DFT results

Formula	System	Method	Remark	Bader charge of Ir (ground state) [e]	Bader charge of Ir (with the core hole, counting its charge) [e]
bare Ir(111)	surface Ir atom (bonded to 9 Ir, and to C and W of the adsorbate; 0.2 Å above the adsorbate-free surface's top heavy atom; one of 2 alike) beside the adsorbed product of the step W(CO)6 → W(CO)5* + CO*, coverage 0.98 per nm²	r²SCAN on r²SCAN+rVV10 geometries	the product may have lower forms	-0.05	-0.19